a mean-field microkinetic model on optB88-vdW//rev-vdW-DF2 (worse than guessing on published processes) gives Mo deposition on an Mo(110) substrate by thermal ALD with sequential exposures to Mo(CO)₆ and then CH₃CH(CH₃)OH (doses: 10 Pa for 2 s then 100 Pa for 10 s, with 5 s purges) (remark: this model missed its lab check; the model has no sink for the precursor's carbon, so any that stays limits growth; saturation is unsure, as dense layers rebuild the surface; unlimited, CVD-like growth from an endless supply of gas, with solid C favoured; the precursor alone deposits more if its residues can form a compound; may be a numerical spike) a net Mo growth per cycle (300 °C) of 580 atoms/nm².